Calculations on a Cl atom (in Cl4Ta; bonded to Ta, and to 2 Mo of the surface) of reacted TaCl5 (split into Cl4Ta (on Mo and O) and Cl (on Mo)) on O-covered Mo(110) (0.50 ML, threefold sites, 2×1) (θ = 0.89 nm⁻²) with PBEsol ΔSCF on r²SCAN+rVV10 geometries (remark: not checked against measurements; other products may be lower) yield a core-level Cl 2p3/2 binding-energy shift (relative to Cl bonded to Ta in gaseous TaCl5, the mean over its unlike such atoms, after adding the adsorbate-free surface's work function) of -1.77 eV.

Calculations on a Zn atom (bonded to 4 O at 1.87 to 2.14 Å) in a-InGaZnO₄ (low density, 4.75 g/cc) (melt-quench model no. 4, without defects) with HSE06 on r²SCAN geometries (remark: such values missed their lab check; a learned potential made the glass) yield a quadrupole coupling C_Q of ⁶⁷Zn of 35.5 MHz.

With optB88-vdW//rev-vdW-DF2, we obtain for Pt(MeCp)(CH3)2 adsorbed on Si-terminated PtSi(011) (axes b < a < c) (remark: the same calculation in rev-vdW-DF2 missed its lab check) a formation energy (against Pt(s), CH4(g) and H2(g)) of 6.39 eV.

Calculations on a Sb-for-Si substitution (Sb(Si)) in 4H-SiC (4H polytype, Si(h) site, q = +1, no phonon-carrier scattering, defect concentration 1×10²⁰ cm⁻³, directionally averaged) with r²SCAN + T-matrix and Boltzmann transport (remark: this method missed its lab check on dopants that give free carriers; the defect's scattering is probably a little low) yield a reduction of the lattice thermal conductivity at 300 K of 61 % and an added thermal resistivity at 300 K of 3.7 m K/kW.

Calculations on the gas-phase dissociative electron attachment e⁻ + GeMeCl → GeCl⁻ + CH3 with r²SCAN-D4//ωB97X-D3(BJ) (remark: not checked against measurements) yield a thermochemical threshold energy at 0 K of 1.12 eV.

With HSE06 on r²SCAN+rVV10 geometries, we obtain for rock-salt MgO ((001) film at -2% biaxial strain, space group I4/mmm) (remark: not checked against measurements) a calculated band gap of 6.91 eV.

Calculations on one CO molecule in densified glassy SiO₂ (passing through a ring of 9 Si and 9 O at one periodic cell's bottleneck, centred 2.03 Å from the nearest atom of the undisturbed structure, closest contact 2.32 Å between C of the gas and O of the glass) with r²SCAN+rVV10 (remark: the glass is a bond-switching model) yield a length of the hop over the barrier of 4.1 Å, a largest net move of an atom of the glass in the hop over the barrier of 0.5 Å, a barrier of that single hop from its shallower side (at coarser settings) of 0.11 eV and a barrier of that single hop from its deeper side (at coarser settings) of 1.47 eV.

Calculations on SiMe3Cl adsorbed on Ge(100)-(2×1), with one Cl on each dimer atom (coverage 0.78 per nm², intact) with HSE06-D3//r²SCAN+rVV10 (remark: not checked against measurements) yield an adsorption energy (negative if bound) of -0.35 eV.

Calculations on the gas-phase electron-impact dissociative ionization SnCl(OH)₂ + e⁻ → Cl⁺ + Sn(OH)₂ + 2e⁻ with B2GP-PLYP-D3(BJ)//ωB97X-D3(BJ) (remark: not checked against measurements) yield a thermochemical threshold energy at 0 K of 14.60 eV.

Calculations on CN on N-terminated ε-TaN(101̄1) with r²SCAN+rVV10//rev-vdW-DF2 (remark: the same calculation in rev-vdW-DF2 missed its lab check) yield a formation energy (against CH4(g), NH3(g) and H2(g)) of 1.01 eV.

With r²SCAN-D4//ωB97X-D3(BJ), we obtain for the gas-phase dissociative electron attachment e⁻ + MoCl3(NEt2) → MoCl3 + NEt2⁻ (remark: not checked against measurements) a thermochemical threshold energy at 0 K of 2.29 eV.

With r²SCAN+rVV10, we obtain for the reaction C4H12NOSi* + H2O → C4H13NOSi + OH* at a full inhibitor layer of bis(dimethylamino)dimethylsilane (bound by SiMe2(NMe2)2 + H* → SiC4H12N* + C2H7N; 1.4 per nm²) on Cu2O(100) with 5.6 bridging OH per nm² (a model of copper's native oxide) (1.43 nm² cell) (remark: this method missed its lab check on layers' densities and losses; the saddle may be that of another motion) an activation barrier (from the adsorbed state) of 1.49 eV and a transition-state energy (relative to the separated reactants) of 0.80 eV.

Calculations on an adlayer of NO on Ir(211) (1.09 nm² cell) with r²SCAN+rVV10//rev-vdW-DF2 yield a mean adsorption energy per adsorbate (negative if bound) (0.9 per nm²) of -3.02 eV, a mean adsorption energy per adsorbate (negative if bound) (3.7 per nm²) of -2.95 eV, a mean adsorption energy per adsorbate (negative if bound) (5.5 per nm²) of -2.74 eV, a mean adsorption energy per adsorbate (negative if bound) (7.3 per nm²) of -2.55 eV, a mean adsorption energy per adsorbate (negative if bound) (9.1 per nm²) of -2.47 eV and a mean adsorption energy per adsorbate (negative if bound) (11.0 per nm²) of -2.35 eV.

With r²SCAN+rVV10, we obtain for the ligand transfer O* + Hhfac → O-H* + hfac*, which hands hfac to a top Al atom (originally bonded to 3 O) on bare α-Al2O3(0001) (1.37 nm² cell) (remark: the saddle covers only a later part of the step; the saddle may be that of another motion) a O-Al distance at the transition state (a bond that the reaction forms) of 2.13 Å, a H-O distance at the transition state (a bond that the reaction forms) of 0.99 Å, a H-O distance at the transition state (a bond that the reaction breaks) of 1.68 Å and a lower bound on the transition state's imaginary frequency of 99 cm-1.

With PBE0-D3(BJ)/SMD//B3LYP-D4, we obtain for the oxidation of the germanium model compound Ge(GeH₃)F₂–GeH₃ at its Ge–Ge bond by the HO₂⁻ anion in water (stepwise oxidative pathway, 1 M etchant, 3 added explicit waters) (remark: this method missed its lab check) a Gibbs energy of the reactant complex relative to the separated reactants (25 °C) of 18.0 kJ/mol, a Gibbs energy of the intermediate relative to the separated reactants (adduct, 25 °C) of -18.5 kJ/mol, a Gibbs energy of the second transition state relative to the separated reactants (Ge-O forms, Ge-Ge breaks, O-O breaks and H transfer, 25 °C) of 40.1 kJ/mol and a Gibbs energy of the product complex relative to the separated reactants (25 °C) of -395.2 kJ/mol.

With rev-vdW-DF2, we obtain for Pd substitutional at the S site of freestanding single-layer 2H-MoS₂ (remark: such values missed their lab check) a transition level above valence band (0/-1) of 1.87 eV, a transition level below conduction band (0/-1) of -0.14 eV and a transition level relative to the vacuum level (0/-1) of -4.29 eV.

Calculations on an O atom (bonded to 2 In and 1 Ga; 3.98 Å from the defect) at interstitial H (charge -1; as a hydroxyl; nearest metals Zn at 2.3 Å, Ga at 2.4 Å, Zn at 2.7 Å, In at 2.8 Å and Ga at 2.8 Å) in amorphous indium gallium zinc oxide with an atomic ratio of In:Ga:Zn = 3:1:2 with HSE06 on r²SCAN geometries (remark: such values missed their lab check; a learned potential made the glass; it may ionize in a larger cell; metals trap two of the electrons, and in HSE06 such forms are almost never as stable as charge +1; includes a lasting rearrangement of the glass) yield a quadrupole coupling C_Q of ¹⁷O of 5.91 MHz.

Calculations on the reaction WO2I* → WOI* + O* on Si-terminated tetragonal WSi2(112) with harmonic transition-state theory on rev-vdW-DF2 (remark: this method missed its lab check on barriers; the saddle has no imaginary mode on a rigid slab) yield a log10 of the forward rate constant in s⁻¹ (200 °C) of 0.4, a log10 of the forward rate constant in s⁻¹ (300 °C) of 2.6 and a log10 of the forward rate constant in s⁻¹ (400 °C) of 4.1.

Calculations on the gas-phase reaction In(OiPr) → In(OH) + propene with r²SCAN-D4//PBE0-D3(BJ) (remark: not checked against measurements) yield a reaction enthalpy at 298 K of 63.8 kJ/mol.

With HSE06 on r²SCAN geometries, we obtain for an O atom (bonded to 4 Zn at 1.93 to 2.01 Å) in amorphous oxide of In and Zn in the atomic ratio 1:3 (melt-quench model no. 2, without defects) (remark: such values missed their lab check; a learned potential made the glass) a quadrupole coupling C_Q of ¹⁷O of 2.23 MHz.

With r²SCAN-D4//ωB97X-D3(BJ), we obtain for the gas-phase dissociative ionization e⁻ + SiEtF → SiF + C2H5⁺ + 2 e⁻ (remark: not checked against measurements) a thermochemical threshold energy at 0 K of 11.06 eV.

Calculations on the formation of CpNiH and SiHCl₂CH₂CHCH₂ from CpNi(allyl) and SiH₂Cl₂ by gas-phase ligand exchange with transition-state theory with Eckart tunneling on ωB97M-V//ωB97X-D3(BJ) (remark: not checked against measurements; needs a change of spin, so may be far slower) yield a log10 of the rate constant in cm³ molecule⁻¹ s⁻¹ (100 °C, triplet path, high-pressure limit) of -25.9, a log10 of the rate constant in cm³ molecule⁻¹ s⁻¹ (200 °C, triplet path, high-pressure limit) of -23.6, a log10 of the rate constant in cm³ molecule⁻¹ s⁻¹ (300 °C, triplet path, high-pressure limit) of -22.0 and a log10 of the rate constant in cm³ molecule⁻¹ s⁻¹ (400 °C, triplet path, high-pressure limit) of -20.9.

Calculations on rock-salt GaN with 18.8% Hf substitution and 6.25% compensating cation vacancies (both per cation site) (unstressed, disorder represented by a single Ga₃₆Hf₉N₄₈ quasirandom cell) with r2SCAN meta-GGA (remark: the same calculation in HSE06 missed its lab check) yield a calculated band gap (counting any defect levels) of 2.35 eV.

Calculations on the gas-phase dissociation IrCl(PF3)2 → Ir(PF3)2 + Cl with r²SCAN-D4//ωB97X-D3(BJ) (remark: not checked against measurements) yield a bond dissociation energy at 0 K of 4.59 eV.